DFT results

According to LDA, chalcopyrite CdSiAs2 [I-42d] has a calculated largest gap near EF of 0.545 eV and a calculated HOMO-LUMO gap of 0.545 eV. In the lab, it shows a band gap of 1.55 eV (chalcopyrite).
According to PBEsol, a (001)-oriented TaVB3 surface [Cmcm] (thickness t = 6.1 Å) has a vacuum work function of 4.76 eV.
According to r2SCAN, a neutral strontium-on-barium antisite defect (Sr_{Ba}) in Ba2SrAg6 [P-31m] (27-atom supercell) has an average DOS within approximately ±0.4 eV of the Fermi level of 0.390 states/eV per atom.
According to MACE-MPA-0 (machine-learned potential), Cu2ZrSTe2 [C2/m] has a polycrystalline shear modulus in the Voigt-Reuss-Hill approximation of 19.36 GPa, a Hill-averaged Young's modulus of 49.37 GPa, a Poisson's ratio (Voigt–Reuss–Hill average) of 0.275, a longitudinal sound velocity vl (polycrystalline) of 3.256 km s⁻¹, a polycrystalline shear wave velocity of 1.813 km s⁻¹ and an elastic-constant Debye temperature TD of 209.1 K.
According to MACE-MPA-0 (machine-learned potential), oxygen on the nitrogen site (O_{N}) (site 3 of 3) in Ti2Nb2CN3 [P4mm] (1/12 substitution) has an energy of substitution of -1.30 eV.
At the PBEsol level, nitrogen on the selenium site (N_{Se}) in Cu2CdSiSe4 [I-42m] (1/16 substitution) shows an energy of substitution of 1.24 eV.
At the PBEsol+DMFT level, a (110)-oriented Ti2Ag3 surface [P4/nmm] (thickness t = 4.7 Å) shows a maximum long-time d-shell magnetic moment in the paramagnetic phase of 1.055 Bohr magnetons, a max. instantaneous d moment of 1.922 Bohr magnetons and a ratio of the quasiparticle effective mass to the band mass of 1.950.
According to PBEsol, a neutral missing indium atom (V_{In}) (next to 4 As) in In8PAs6Sb [Fmm2] (32-atom cell, μi = μi(pure element)) (remark: doubtful) has a formation enthalpy of 3.04 eV.
At the HSE12s level, a (001)-oriented Ta10Nb surface [C2/m] (thickness t = 21.3 Å) shows a vacuum work function of 3.72 eV.
At the HSE06 level, a neutral S-on-Te antisite (site 1 of 2) in Pd2Te2SeS [P21] (24-atom cell, from the pure elements) (remark: doubtful: it includes the strain energy of another functional's geometry) shows a formation enthalpy of -0.25 eV.
According to PBEsol, a neutral Ca-on-Hf antisite in orthorhombic CaHfO3 [Pnma] (40-atom cell) has a net magnetic moment of the simulation cell (spin only) of 1.918 Bohr magnetons and a largest atomic spin magnetic moment of 0.209 Bohr magnetons.
According to GW (G0W0@PBE), Mg3Sn5O8 [P4mm] has a calculated largest gap near EF of 1.725 eV and a calculated HOMO-LUMO gap of 1.725 eV.
At the HSE06 level, phosphorus on the carbon site (P_{C}) (site 3 of 5) in TiSi4C5 [Cm] (6.67% P doping) (remark: doubtful) shows a net magnetic moment of the simulation cell (spin only) of 0.250 Bohr magnetons and a largest atomic spin magnetic moment of 0.070 Bohr magnetons.
At the r2SCAN level, BaCuBSe3 [C2/m] (remark: without LO-TO splitting) shows a top zone-centre optical mode of 753 1/cm.
At the r2SCAN level, a neutral missing tantalum atom (V_{Ta}) in Ta3In [Pm-3n] (32-atom supercell) shows an average outward displacement of the defect's nearest neighbors of 0.019 Å and a maximum host-atom displacement of 0.114 Å.
At the PBEsol level, a neutral K vacancy in K2VFCl4 [P4/mmm] (32-atom cell) shows an average DOS within approximately ±0.4 eV of the Fermi level of 0.464 states/eV per atom, a spin polarization near the Fermi level of 100 %, a net magnetic moment of the simulation cell (spin only) of 7 Bohr magnetons and a largest atomic spin magnetic moment of 1.384 Bohr magnetons.
At the r2SCAN level, TaMoCN [P-3m1] shows a length of lattice vector a of 2.935 Å and a unit-cell parameter c of 11.53 Å.
According to r2SCAN, a neutral Ca vacancy (site 2 of 3) in SrCa3Au4 [P4/mmm] (32-atom cell, from the pure elements) has a formation enthalpy of 1.52 eV.
At the LDA level, a neutral antimony-on-tellurium antisite defect (Sb_{Te}) (next to 2 Bi and 4 Sb) in BiSb5Se6Te3 [P1] (30-atom cell, μi = μi(pure element)) (remark: doubtful: it includes the strain energy of another functional's geometry) shows a formation enthalpy of 0.96 eV.
According to PBEsol, a (100)-oriented Y2IrSi2 surface [P4/mbm] (thickness t = 9.7 Å) has an average DOS within approximately ±0.2 eV of the Fermi level of 0.662 states/eV per atom.
At the PBEsol level, Cu substituting for Ni (site 3 of 3) in Mn2Fe4Pt3Ni3 [P4mm] (16.7% Cu) shows an average DOS within approximately ±0.4 eV of the Fermi level of 0.937 states/eV per atom and a spin polarization near the Fermi level of -30.25 %.
At the WC level, a (100)-oriented Ba2MgS2I2 surface [I4/mmm] (thickness t = 7.4 Å) shows an ionization potential (IP) of 3.85 eV.
At the PBEsol level, Ca3Bi3As2PSe3 [Cm] (remark: doubtful) shows a static dielectric constant κ of 34.2.
According to PBEsol, Ca6Pt5Ag [Cmmm] has an average DOS within approximately ±0.4 eV of the Fermi level of 0.259 states/eV per atom, a polycrystalline shear modulus in the Voigt-Reuss-Hill approximation of 32.58 GPa, a Hill-averaged Young's modulus of 85.25 GPa, a Poisson's ratio (Voigt–Reuss–Hill average) of 0.308, a longitudinal sound velocity vl (polycrystalline) of 3.649 km s⁻¹ and a polycrystalline shear wave velocity of 1.921 km s⁻¹.
At the HISS level, a (001)-oriented BaCu2HfSe4 surface [I222] (thickness t = 12.7 Å) (remark: doubtful: it includes the strain energy of another functional's geometry) shows a γ_surf of 0.19 J/m².
At the mTASK level, tellurium on the selenium site (Te_{Se}) (site 1 of 3) in a sheet of gallium(II) selenide (GaSe) (1/18 substitution) (remark: doubtful) shows a conduction band minimum below the vacuum level of 2.57 eV.
According to PBEsol+SOC, a film with its surfaces parallel to the (110) planes of IrRh4 (thickness ≈ 8 Å, indexed as {210} in the underlying cubic cell) has an average DOS within approximately ±0.2 eV of the Fermi level of 1.428 states/eV per atom.
At the PBEsol level, MnRuNiAl [F-43m] shows a total magnetic moment per atom of 0.99 μ_B/atom.
According to r2SCAN, a neutral native potassium interstitial (K_{i}) in KCuC2 [P42/mmc] (32-atom supercell) has a calculated largest gap near EF of 1.831 eV and a calculated HOMO-LUMO gap of 0.000 eV.
At the r²SCAN+D3(BJ) level, a (11-20)-oriented In4PSb3 surface [R3m] (thickness t = 11.2 Å) shows a conduction band minimum below the vacuum level of 4.02 eV.
According to PBEsol, H substituting for O (4-fold site) in Cd2SnO4 [Pbam] (1 in 16) has an energy of substitution of 3.78 eV.
According to MVS, TiHg [P4/mmm] (remark: doubtful) has a total magnetic moment per atom of 0.60 μ_B/atom.